DFT results

Q: What does r2SCAN give for a Zn atom (bonded to 5 O; to 4 O without the defect; 2.70 Å from the defect) at interstitial H (charge -1; as a hydroxyl; nearest metals Zn at 2.4 Å, Ga at 2.4 Å, Zn at 2.7 Å, In at 3.1 Å and In at 3.3 Å) in amorphous InGaZnO4 (remark: not checked against measurements; a learned potential made the glass; metals trap two of the electrons, and in HSE06 such forms are almost never as stable as charge +1; includes a lasting rearrangement of the glass; without the cell's charged background, about 0.2 eV higher per unit of positive charge; with the core hole its sign may differ)?
A: The initial-state Zn 1s core-level binding energy shift relative to the Zn average in the defect-free film is -0.25 eV and the initial-state zinc 1s core-electron binding energy minus that of the same atom without the defect is -0.29 eV.